Task: estimate the LDA result for ordered W$_{0.5}$Mo$_{0.5}$S$_{2}$ in P$\bar{6}$m2 (+1.5% equibiaxial strain in (0001)).
Answer: energy relative to the unstrained cell 6.786 meV/atom and mean in-plane stress, positive in tension 4.411 GPa

Q: What does CHGNet 0.3.0 (machine-learned potential) give for NbSi6C7 in R3m (+1% biaxial strain in the (0001) plane)?
A: The energy relative to the unstrained cell is 2.123 meV/atom and the mean in-plane stress, positive in tension is 3.119 GPa.